Calculated properties

ωB97M-V/C-PCM//B3LYP-D4 run on splitting of the Si–Si bond of the SiGe model cluster SiF₃-Si(GeH₃)₃ in water with OH⁻ as the etching species, 3 further explicit waters, etchant at 1 mol/L, an alternative to the lowest path found, associative path (remark: this method missed its lab check) finished: Gibbs free energy of activation ΔG‡ at 25 °C for the greatest climb from the reactants or any previously reached minimum = 49.0 kJ/mol
r²SCAN run on orthorhombic-phase Hf₀.₅Zr₀.₅O₂ with TiN(111) top and bottom electrodes, N atom (bonded to 6 Ti at 2.13 to 2.17 Å; 3.0 Å from the defect's centre; 3.5 Å into the electrode from the electrode's outer plane that the polarization points towards) at O on N's site (3.5 Å into the electrode from the electrode's outer plane that the polarization points towards) in a stack (remark: one small model of the interface; the stack's own moments are left out) finished: topological (Bader) charge of N in the ground state = -1.82 e
r²SCAN run on amorphous multicomponent oxide with In, Ga and Zn cations in a mole ratio of 4:1:1, In atom (neighbours O at 2.09, 2.13, 2.14 and 2.19 Å; H at 1.95 Å; nearest metal In at 3.15 Å; 1.95 Å from the defect) at an O vacancy holding two H (charge +2; as one H on metal and a hydroxyl; the missing O was bonded to 3 In and 1 Zn; nearest metals In at 2.1 Å, In at 2.3 Å, Zn at 2.3 Å, In at 2.6 Å and Ga at 3.3 Å) (remark: such values missed their lab check, which had only other elements; a learned potential made the glass) finished: ¹¹⁵In quadrupolar coupling constant C_Q = 285 MHz, quadrupole asymmetry parameter η = 0.42
LAK on r²SCAN geometries run on amorphous In-Zn oxide (In:Zn = 2:1), metal with a share of the trapped electrons at interstitial H (charge -1; with two electrons trapped on metals) (remark: such values missed their lab check, which had only other elements; a learned potential made the glass; most sites may ionize in a larger cell; some sites aren't minima in HSE06; most sites include a lasting rearrangement of the glass; most sites are probably less stable than at charge +1) finished: mean magnitude of the ¹¹⁵In quadrupolar coupling constant C_Q over the 7 sites coordinated by 5 O = 171 MHz
rev-vdW-DF2 run on decomposition of surface-bound CNH₂ to surface-bound CNH and hydrogen adatom on Pt(111) (remark: not checked against measurements) finished: ΔEr (each adsorbed species calculated separately) = 0.63 eV
PBEsol on HSE06 geometries run on HfZrO₄ (Pc), complex of zirconium-site lanthanum and hafnium-site scandium, polar orthorhombic phase, Hf and Zr in alternate (001) planes, charge -1, spin 1/2, about C1 symmetry, nucleus: La with 8 O at 2.30 to 2.93 Å, part of the defect, 2.31 Å from the atom with the most spin (remark: this charge is never the stable one; the isotropic part lacks core polarization) finished: ¹³⁹La Fermi contact hyperfine coupling = 94.0 MHz, axial component T of the ¹³⁹La A-tensor (A∥ = a_iso + 2T) = 52.6 MHz
r²SCAN with a full core hole run on InGaZnO₄ in a low-density amorphous state at 5.24 g/cm³, O atom (neighbours In at 2.11 Å (which has 6 O), In at 2.16 Å (5 O), In at 2.17 Å (6 O), In at 2.37 Å (6 O)), defect-free, quenched sample 8, 1 eV broadening, energy scale calibrated to ZnO's measured peak (remark: such values missed their lab check; a learned potential made the glass) finished: X-ray absorption onset E_onset at the O K edge (0.25 Mb criterion) = 531.54 eV, absorption-weighted mean photon energy ⟨E⟩ at the O K edge from 528 to 548 eV = 538.22 eV, energy of the 1st of 3 peaks in the oxygen K-edge X-ray absorption spectrum = 533.5 eV, energy position of oxygen K-edge XANES peak 2 of 3 = 539.4 eV, O K-edge XANES peak position (peak 3 of 3) = 545.9 eV
ωB97X-D3(BJ) run on transition structure for the gas-phase insertion reaction between WO₂Cl₂ and GeH₂ to give WO₂(GeH₂Cl)Cl, singlet path, step 2 of 2 finished: d(W–Cl) for the bond broken by the reaction = 3.20 Å, Mayer bond order of the W–Cl bond broken in the reaction = 0.13, d(W–Ge) for the bond formed by the reaction = 2.56 Å, Mayer bond order for the tungsten–germanium bond established in the course of the reaction = 0.86, d(Ge–Cl) for the bond formed by the reaction = 2.19 Å, Mayer bond order for the germanium–chlorine bond established in the course of the reaction = 0.94
rev-vdW-DF2 run on Al(CH₃CH(CH₂)CH₃)3(ads) + CuCl(ads) → Al(CH₃CH(CH₂)CH₃)3Cl(ads) + Cu(ads) on θ-CuAl₂(101) with mixed Al/Cu termination (remark: this method puts whole depositions too far uphill) finished: ΔEr (each adsorbed species calculated separately) = 0.05 eV
rev-vdW-DF2 run on adsorbed HI on IrAl(110) (mixed Al/Ir termination, I precoverage 4.9 nm⁻²), 1.02 nm² cell finished: net charge of the adsorbed species by Bader analysis = 0.12 e, Δφ on adsorption = -0.08 eV, wavenumber of the stiffest harmonic adsorbate mode = 1464 cm^-1
PBEsol run on surface-hydroxylated α-Al₂O₃(0001) with bridge-bonded OH at an areal density of 15.3 nm⁻², band of the C-C stretch of CH bonded to two C and Hf (mixed with the bend of CH bonded to two C and Hf; C-C stretch of CH3 bonded to C; the highest in wavenumber of 4 such; one mode per cell) at the reacting site after the step O-H* + Hf(MeCp)2Me(OMe) → O-Hf(MeCp)2(OMe)* + CH4, 1.4 nm² cell (remark: such values missed their lab check in r2SCAN+rVV10; the product may have lower forms) finished: harm. freq. = 1497 cm^-1
HSE06 on r²SCAN geometries run on In-Zn-O in the amorphous phase (In:Zn at. ratio 5:1), Zn atom (bonded to 4 O; 3.44 Å from the defect) at an O vacancy with one H 2.1 Å away (charge -1; as H on metal; the missing O was bonded to 3 In; the metals nearest to the vacant site are In at 1.7 Å, In at 1.8 Å, In at 2.2 Å, In at 3.6 Å and In at 3.9 Å) (remark: such values missed their lab check; a learned potential made the glass; the structure isn't a minimum in HSE06; metals trap two of the electrons, and in HSE06 such forms are almost never as stable as charge +1; the sign means little, as η is near 1) finished: C_Q(⁶⁷Zn) = -34.6 MHz
TASK run on V_Si near the Al₂O₃/Si(001) interface, 4.6 Å into the Si from interface 2, the lower (001) face of Si against Al2O3, at a site bonded to 4 Si (remark: one site in one model; one charge is only metastable; the same calculation in HSE06 missed its lab check) finished: +2/+1 CTL with respect to the VBM of Si = -0.57 eV, +1/0 CTL with respect to the VBM of Si = -0.35 eV
optB88-vdW//rev-vdW-DF2 run on RhH(PF₃)₄* dissociation into RhH(PF₃)₃* and PF₃* on H-precovered Rh(111) (7.6 H/nm²), 1.57 nm² cell (remark: the same calculation in rev-vdW-DF2 missed its lab check on clean surfaces' barriers; it binds differently on the clean surface; the clean surface's value is doubtful) finished: change in apparent activation energy relative to the clean surface, both measured from the gas phase = -0.23 eV
r²SCAN run on Mo₃Al (Pm-3n) (remark: not checked against measurements) finished: bulk Sharvin conductance per unit area in the [110] direction at 300 K = 0.497 ×10¹⁵ S/m²
PBEsol on r²SCAN geometries run on (100) surface of molybdenum, initially bare, with 10.1 nitrogen atoms added per square nanometer, recoil ejection of N from the surface, kick along the outward normal to the N atom, which has 5 N-Mo bonds to the surface and is outermost, 0.79 nm² cell at 0 K (remark: the same calculation in r2SCAN missed its lab check on differences between elements' cohesive energies) finished: neutral N removal energy at frozen geometry = 8.16 eV
r²SCAN run on amorphous Ga-Zn oxide (Ga:Zn = 1:5), O atom (bonded to 1 Ga and 3 Zn; 3.83 Å from the defect) at interstitial H (charge -1; as a hydroxyl; nearest metals Ga at 2.4 Å, Zn at 2.4 Å, Zn at 2.8 Å, Zn at 3.0 Å and Zn at 3.1 Å) (remark: not checked against measurements; a learned potential made the glass; metals trap two of the electrons, and in HSE06 such forms are almost never as stable as charge +1; includes a lasting rearrangement of the glass; without the cell's charged background, about 0.2 eV higher per unit of positive charge; with the core hole its sign may differ) finished: initial-state contribution to the O 1s binding energy shift from the average over O atoms in the defect-free film = 0.32 eV, defect-induced initial-state shift in the O 1s binding energy of the same atom = 0.07 eV
r²SCAN+rVV10 run on a shorted capacitor of wurtzite Al0.86Sc0.14N (0001) between V-ended VN(111) electrodes, 8 cation planes thick, ordered alloy with zigzag chains of the rarer cation, rock-salt VN strained to fit the film, abrupt single-domain model, planes counted from the interface that the polarization points away from (remark: not checked against measurements) finished: Bader charge averaged over the cations in cation plane 1 = 2.29 e, Bader charge averaged over the cations in cation plane 2 = 2.33 e, Bader charge averaged over the cations in cation plane 3 = 2.33 e, Bader charge averaged over the cations in cation plane 4 = 2.32 e, Bader charge averaged over the cations in cation plane 5 = 2.32 e, Bader charge averaged over the cations in cation plane 6 = 2.33 e
PBEsol run on layered hexagonal (held flat) AlN with Mg on 25% of the cation sites and Hf on 25% of the cation sites, with the dopants filling adjacent basal planes in turn, stress-free, Al24Mg12Hf12N48 cell (remark: not checked against measurements) finished: a lattice parameter = 3.539 Å, unit-cell dimension along the c axis = 4.243 Å
ωB97X-D3(BJ) run on complex between the products TaH₂(CH₃O)₃ and CH₃OH of the gas-phase TaH(CH₃O)₄ + H₂ protolysis, singlet finished: ΔS with respect to the free reactants at 298 K and 1 bar = -112.0 J/(mol K), Hirshfeld group charge Q of the atoms originating from the first reactant = -0.01 e
r²SCAN run on In-Ga-O in the amorphous phase (In:Ga at. ratio 1:2), Ga atom (bonded to 4 O; 3.70 Å from the defect) at an O vacancy holding two H (charge 0; as two H on metals; the missing O was bonded to 3 Ga; nearest metals Ga at 1.9 Å, Ga at 2.3 Å, Ga at 2.7 Å, Ga at 3.0 Å and Ga at 3.3 Å) (remark: not checked against measurements; a learned potential made the glass; includes a lasting rearrangement of the glass; with the core hole its sign may differ) finished: initial-state contribution to the Ga 1s binding energy shift from the average over Ga atoms in the defect-free film = -0.44 eV, defect-induced initial-state shift in the Ga 1s binding energy of the same atom = -0.17 eV
r²SCAN run on zinc-blende GaAs (F-43m), S on As's site next to Sn on Ga's site, in its lowest form at each charge finished: relaxation volume of the defect with charge 0 = 12.0 Å3, slope of the defect formation energy versus biaxial strain in the (001) plane (tensile positive) for charge state 0 = -62 meV/%, lowest slope of formation energy vs. tensile strain among defect orientations, uniaxial stress along [110], charge 0 = -71 meV/%, dE_f/dε for uniaxial stress ∥ [110] (ε > 0 in tension, q = 0, max. over orientations) = 10 meV/%
r²SCAN ΔSCF on r²SCAN+rVV10 geometries run on hydroxylated rutile SnO₂(110), 4.7 OH_t and 4.7 OH_b per nm², In atom (in CH4InO; bonded to O and C, and to 2 O of the surface) of the adsorbed product of the step O-InMe2* + H2O → O-InMe(OH)* + CH4 (earlier: InMe3 binds at O-H and loses Me as CH4), coverage 0.78 per nm² (remark: not checked against measurements; the product may have lower forms) finished: In 3d5/2 binding energy shift relative to In bonded to 3 C in gas-phase trimethylindium = 0.15 eV, ΔEIS(In 3d5/2) relative to In bonded to 3 C in gaseous InMe3 = 1.09 eV, ΔBE_FS of In 3d5/2 relative to In bonded to 3 C in gaseous TMIn = -0.94 eV
r²SCAN run on Ti_Hf at the (110) twin boundary in monoclinic HfO₂, charge 0, one solute atom per 1.15 nm² (remark: not checked against measurements) finished: min E_seg vs. substitutional solute in bulk HfO₂ (E_seg < 0: segregation favored) = -0.36 eV
DD-r²SCAN run on GaN, complex of gallium-site lithium and gallium-site magnesium, net spin 1 μB at charge -2 and 0 μB at charge -3 (remark: the pair isn't bound at some charges; such values missed their lab check) finished: E(q = -2, Req of q = -3) − E(q = -2, Req of q = -2) = 0.71 eV, Huang-Rhys parameter for charge state -2, from the relaxed geometry of charge state -3 = 16, effective vibrational quantum ħΩ at charge -2 along the generalized coordinate Q between charge states -2 and -3 = 40 meV, E(q = -3, Req of q = -2) − E(q = -3, Req of q = -3) = 0.81 eV, Huang-Rhys parameter for charge state -3, from the relaxed geometry of charge state -2 = 16, effective vibrational quantum ħΩ at charge -3 along the generalized coordinate Q between charge states -2 and -3 = 47 meV
HSE06 ΔSCF on r²SCAN geometries run on amorphous multicomponent oxide with In, Ga and Zn cations in a mole ratio of 3:1:1, In atom (neighbours O at 2.10, 2.19, 2.21 and 2.24 Å; H at 1.74 Å; nearest metal In at 3.33 Å; 1.74 Å from the defect) at an O vacancy holding two H (charge 0; as two H on metals; the missing O was bonded to 1 In and 2 Ga; nearest metals Ga at 2.0 Å, Ga at 2.2 Å, In at 2.7 Å, In at 3.4 Å and In at 3.6 Å) (remark: not checked against measurements; a learned potential made the glass) finished: EB(In 3d) − ⟨EB(In 3d, defect-free film)⟩ = -0.54 eV
HSE06 run on O vacancy with 2 N in place of 2 O beside it near the interface of orthorhombic Hf0.5Zr0.5O2(100) on amorphous SiO2, 0.3 Å into the orthorhombic Hf0.5Zr0.5O2 from interface 1 (remark: one site in one model; this method missed its lab check) finished: isotropic Zr-91 hyperfine coupling constant of the atom with the largest spin density, charge state -1 = -153.8 MHz
PBEsol ΔSCF on r²SCAN+rVV10 geometries run on adsorbate-free Ir (111) facet, C atom (bonded to 3 C) of intact adsorbed (1,5-cyclooctadiene)(ethylcyclopentadienyl)iridium, coverage 0.63 per nm² (remark: its lab check passed, but had no case like this; partly dissociated, with a bond stretched by over 18%; a charge-transfer final state, so the main line may lie higher) finished: C 1s BE (vs. EF, one-point calibration to experiment) = 283.46 eV
optB88-vdW//rev-vdW-DF2 run on SiHCl₂ on the Si-terminated (111) facet of TiSi₂ (C54 structure) after preadsorption of 1.7 C₆H₆ per nm², 1.82 nm² cell (remark: the same calculation in rev-vdW-DF2 missed its lab check on clean surfaces) finished: formation energy w.r.t. HCl(g) + SiH₄(g) + H₂(g) = -2.65 eV
RPBE//r²SCAN+rVV10 run on tungsten (110) surface with half a monolayer of oxygen adsorbed in three-fold hollows in a (2×1) pattern, reaction InMe3 → InMe2* + Me* (dissociative adsorption), 1.13 nm² cell (remark: not checked against measurements) finished: E_ads of the unreacted molecule (negative = bound) = 0.44 eV, energy of reaction, from isolated reactants to product = -0.09 eV, reaction energy at the most stable site found, from separated reactants to product = -0.52 eV
ωB97X-D3(BJ) run on first-order saddle point on the gas-phase protolysis pathway from PtF₆ + N₂H₄ to Pt(NH₂NH)F₅ + HF, triplet path finished: interatomic distance R(H-F) of the incipient bond = 0.97 Å, Mayer bond index for the forming H-F bond = 0.83
DD-PBE0 on HSE06 geometries run on hexagonal La₂O₃, complex of lanthanum-site silicon and lanthanum-site zirconium, charge +1, spin 1/2, about Cs symmetry, nucleus: La with 7 O at 2.40 to 2.66 Å, 4.01 Å from the atom with the most spin, mean of 2 alike (remark: this charge is never the stable one) finished: net spin within the atom's Voronoi cell = 0.004 electrons